Calculated properties

initially bare W(110), then modified (added Cl: 7.1 per nm²), recoil ejection of W from the surface, kick along the outward normal to the W atom, which has 10 W-W and 2 W-Cl bonds to the surface and lies 1.93 Å below the highest atom, 0.85 nm² cell at 0 K by PBEsol on r2SCAN geometries (remark: the same calculation in r2SCAN missed its lab check on differences between elements' cohesive energies; the free atom's calculated spin isn't the real one's) -> frozen-atom removal energy (to take neutral W far away with every atom frozen) 10.69 eV
the aqueous cleavage of the Si-H bond of Si(SiH3)3-H (a cluster model of silicon) by HF2⁻, no further explicit waters, etchant at 1 mol/L, associative path by DLPNO-CCSD(T)/CBS//B3LYP-D4 plus ωB97M-V/SMD solvation (remark: this method missed its lab check; with so few waters the separated reactants lie too high, so the etchant seems too reactive) -> Gibbs energy of the reactant complex relative to the separated reactants (25 °C) 28.3 kJ/mol, Gibbs energy of the first transition state relative to the separated reactants (Si-F forms, 25 °C) 77.6 kJ/mol, Gibbs energy of the intermediate relative to the separated reactants (adduct, 25 °C) 60.5 kJ/mol, Gibbs energy of the second transition state relative to the separated reactants (Si-H breaks and H transfer, 25 °C) 87.7 kJ/mol, Gibbs energy of the product complex relative to the separated reactants (25 °C) -37.9 kJ/mol
Pd2Si [P-62m], Cl at a vacancy trap on the Si sublattice, most stable of the nonequivalent Si vacancy sites, Cl neighboring 9 Pd by r2SCAN -> shortest Cl-Pd distance 2.47 Å, distance of Cl from the nearest ideal Si site (a vacated one) 0.00 Å
second transition state (TS2) of Ga–P bond oxidation by Cl2 in water, Ga(OH)2(H2O)–PH2 GaP model cluster, 3 further explicit waters, etchant at 1 mol/L, multistep oxidation; at this point: Ga-P breaks by ωB97M-V/SMD//B3LYP-D4 -> Ga-P Wiberg bond order (bond to the leaving group) 0.10, intrinsic atomic orbital charge on the central Ga 1.32 e, intrinsic atomic orbital charge on the leaving P 0.35 e
regular Si-O bond near the a-Al2O3/a-SiO2 interface, 0.4 Å into the amorphous Al2O3 from interface 1, total charge 0, reaction: Si-O + H2 → Si-H + H-O by HSE06 (remark: one path at one site in one model; not checked against measurements) -> reaction energy (final less initial state) 0.72 eV
GaAs, silicon on the arsenic site complexed with copper on the gallium site, charge-state-specific ground-state geometry by DD-r2SCAN (remark: the pair may not be bound) -> relaxation volume (charge -3, Fermi level at the valence band top) -1.7 Å³, relaxation volume (charge -3, Fermi level at the conduction band bottom) -56.4 Å³, slope of the formation energy with tensile biaxial strain in the (001) plane (charge -3, Fermi level at the valence band top) 9 meV/%, slope of the formation energy with tensile strain under uniaxial stress along [110] (charge -3, Fermi level at the valence band top, minimum over orientations) 4 meV/%, slope of the formation energy with tensile strain under uniaxial stress along [110] (charge -3, Fermi level at the valence band top, maximum over orientations) 5 meV/%
clean InP(110) slab, band of the Hf-Cl stretch of Cl bonded to Hf (one mode per cell) at the reacting site after the step HfCl4 → HfCl3* + Cl*, in-plane cell area of 1.5 nm² by PBEsol (remark: not checked against measurements; the product may have lower forms) -> infrared intensity (per cell, field normal to the surface) 25 km/mol
Al7BN8 [Cm], lithium on the aluminum site, ordered alloy, Wyckoff position 4b, coordinated by 4 N at an average distance of 1.90 Å by r2SCAN (remark: a lower state may be missing) -> unpaired electrons (charge +4) 0.0, unpaired electrons (charge -1) 1, unpaired electrons (charge -2) 0.0
gas-phase dissociative ionization e⁻ + Si(NMe2)(OH) → Si(OH) + NMe2⁺ (rearranged) + 2 e⁻ by CCSD(T)//ωB97X-D3(BJ) (remark: not checked against measurements) -> thermochemical threshold energy at 0 K 9.79 eV
antipolar orthorhombic (Pbca) ZrO2 with Sr on 6.25% of the cation sites and Mo on 6.25% of the cation sites, stress-free, one quasi-random Zr28Sr2Mo2O64 cell by r2SCAN+rVV10 -> mean Bader charge of Sr 1.59 e, mean Bader charge of Zr 2.68 e, mean Bader charge of Mo 2.85 e, mean Bader charge of O -1.31 e
transition state of the gas-phase silylation Pt(CH3)3Cp + SiH4 → Pt(SiH3)(CH3)2Cp + CH4, elementary reaction 1 of 2 in the spin-singlet route by ωB97X-D3(BJ) -> H-C distance (bond that the reaction forms) 2.35 Å, H-C Mayer bond order (bond that the reaction forms) 0.05
monoclinic ZrO2 [P21/c], Ga on Zr's site next to Ta on Zr's site, charge +1, spin 1/2, about C1 symmetry, nucleus: O with 1 Ga at 1.91 Å and 2 Zr at 2.04 to 2.15 Å, 2.74 Å from the atom with the most spin by r2SCAN on HSE06 geometries (remark: a lower, rearranged state exists; in a test radical the isotropic part was over 25% off the all-electron value) -> isotropic ¹⁷O hyperfine coupling a -6.38 MHz, axial ¹⁷O hyperfine coupling b (A∥ = a + 2b) -6.53 MHz